r2SCAN gives Ca2PtIn8 [P4/mmm] a density of 7.39 g/cm³, an energy above competing phases of 19 meV/atom, a cohesive energy of 3.11 eV/atom and a states at Fermi level of 0.35 per eV per atom.
r²SCAN+rVV10 predicts that the (102) surface of In2Sn3S7 [P21/m] has a surface energy of 0.36 J/m2.
r²SCAN with the coupling to phonons predicts that CaAlGe₂ [P-3m1, trigonal] has a Sommerfeld coefficient γ in r2SCAN, with any correction for spin-orbit coupling of 0.84 mJ/(mol K²).
HSE06 gives La2ReO5 [I4/m] an electronic permittivity of 4.54, a lowest optical vibration at Γ of 100 cm⁻¹ and a highest vibration at Γ, with the longitudinal shift of 791 cm⁻¹.
r2SCAN gives Sc₂CdN [Pmmn, orthorhombic] an energy of formation of -1.19 eV/atom.
r2SCAN gives face-centered cubic Ru an energy of formation of 0.12 eV/atom.
DD-r²SCANH with spin-orbit coupling gives AgAlTe₂ [I-42d, tetragonal] a calculated band gap of 2.24 eV. In experiments on it, the band gap is 2.2 eV (chalcopyrite).
r2SCAN predicts that La₃Bi₇ [Cmmm, orthorhombic] has a density of 9.74 g/cm³, an energy above competing phases of 73 meV/atom, a cohesive energy of 3.49 eV/atom and a states at Fermi level of 0.55 per eV per atom.
r2SCAN gives the (0001) surface of HoHfB4 [P6/mmm] a surface energy of 2.95 J/m2.
r2SCAN predicts that Gd₃InO₆ [R-3, rhombohedral] (remark: without scattering by spins) has a lattice thermal conductivity along a at 300 K by the Boltzmann equation in r2SCAN of 11.17 W/(m K), a lattice thermal conductivity along b at 300 K by the Boltzmann equation in r2SCAN of 11.17 W/(m K), a lattice thermal conductivity along c at 300 K by the Boltzmann equation in r2SCAN of 9.70 W/(m K), a mean lattice thermal conductivity with one isotope of each element at 300 K by the Boltzmann equation in r2SCAN of 10.74 W/(m K) and a lattice thermal conductivity in its best direction at 300 K by the Boltzmann equation in r2SCAN of 11.17 W/(m K).
r²SCAN+U gives the (110) surface plane of TiV₂O₄ [Fd-3m, cubic] a surface energy of 1.81 J/m2.
derived from AMSET without the carriers' screening of phonons (r²SCAN's bands fitted to HSE06's, with spin-orbit coupling), and from the phonons' Boltzmann equation (r²SCAN+rVV10) predicts that olivine-type Ca₂SiSe₄ has a peak figure of merit with holes at 600 K for the lattice scaled from 300 K of 0.122.
r2SCAN predicts that BeAl₂SiN₄ [I-42m, tetragonal] has a density of 3.25 g/cm³, an energy above competing phases of 49 meV/atom and a cohesive energy of 5.82 eV/atom.
HSE06 gives KNbCl₆ [F-43m, cubic] a calculated band gap of 3.15 eV.
r2SCAN gives Zr₂As₃Se [P4mm, tetragonal] a phonon-limited resistivity at 300 K along the best direction in r2SCAN of 14.44 μΩ cm, a ratio of the highest to the lowest resistivity by direction in r2SCAN of 16.54, a phonon-limited resistivity at 77 K by Ziman's formula in r2SCAN of 3.10 μΩ cm, a rise of the phonon-limited resistivity with temperature at 300 K in r2SCAN of 0.364 % per K, a Drude lifetime of the electrons at 300 K in r2SCAN of 10.1 fs and a plasma energy in r2SCAN of 4.81 eV.
r2SCAN gives the (110) surface plane of ordered ZnTe₀.₂₅Se₀.₅S₀.₂₅ [I-42m, tetragonal] a surface energy of 0.40 J/m2.